At the HISS+SOC level, MgAgCu [P4/nmm, No. 129] shows a calculated band-gap energy of 0.0 eV.
According to DFT-HSE06, WMnNiAl [F-43m, No. 216] has a calculated band-gap energy of 0.0 eV.
At the DFT-HSE06 level, potassium iodate (KIO3) [P63, No. 173] shows a calculated band-gap energy of 5.9 eV. In experiments on KIO3 (P1), the optical gap is 4.02 eV (single crystal, 298 K, optical absorption edge).
At the rSCAN level, CsZnP [P63/mmc, No. 194] shows a calculated band-gap energy of 0.8 eV.
At the DFT-HSE06 level, V3CN2 [Ima2, No. 46] (on the lattice of Ta3CN2) shows a calculated band-gap energy of 0.0 eV.
At the DFT-HSE06 level, CaAuC2 [Amm2, No. 38] shows a calculated band-gap energy of 0.0 eV.
According to HSE12s, ordered Sc0.75In0.25N [Pm-3m, No. 221] has a calculated band-gap energy of 1.5 eV.
At the HISS level, Co2SiGe2 [P-3m1, No. 164] shows a calculated band-gap energy of 0.0 eV.
According to HSEsol, LaNiO2 [P4/mmm] (-2.4% biaxial strain in the (001) plane, other dimensions held) has a calculated band-gap energy of 0.0 eV.
According to DFT-PBEsol, lithium tetraiodozincate (Li2ZnI4) [Cmmm, No. 65] has a calculated band-gap energy of 1.8 eV.
According to DFT (LDA), Ba2AgP [R-3m, No. 166] has a calculated band-gap energy of 0.7 eV.
According to BLYP, SrIr2O6 [P-31m, No. 162] (+3.6% shear strain between [11-20] and [1-100]) has a calculated band-gap energy of 0.0 eV.